Within DFT-r2SCAN, interstitial H near the interface of SiO2 on Si0.75Ge0.25(110) strained to Si (4.3 Å into the amorphous SiO2 from interface 1, bonded to 1 Si at charge +1, bonded to 1 Si at charge -1) (remark: one site in one model; one charge is only metastable; its rebonding leaves an atom further out short of a bond; the same calculation in HSE06 missed its lab check) is found to have an ε(+1/0) − E_VBM, Si0.75Ge0.25 of 1.39 eV and an ε(0/-1) − E_VBM, Si0.75Ge0.25 of -0.97 eV.
Within HISS, an interstitial H defect in the near-interface region of a HfO2/SiO2/Si0.75Ge0.25(001) stack with the Si0.75Ge0.25 strained to match Si (a-SiO2 region, 1.3 Å from interface 1 (top face of Si0.75Ge0.25(001) facing SiO2), 1×Si at q = +1, 1×Si at q = -1) (remark: one site in one model; its rebonding leaves an atom further out short of a bond; not converged with the cell's size; the same calculation in HSE06 missed its lab check) is found to have an ε(+1/-1) − E_VBM, Si0.75Ge0.25 of 0.09 eV.
Within HISS, interstitial H near the interface of pseudomorphic Si on Si0.75Ge0.25(001) (6.8 Å into the Si from interface 1, bonded to 2 Si at charge +1, bonded to 1 Si at charge -1) (remark: one site in one model; its depth differs with its charge; the same calculation in HSE06 missed its lab check) is found to have an ε(+1/-1) − E_VBM, Si0.75Ge0.25 of 0.83 eV.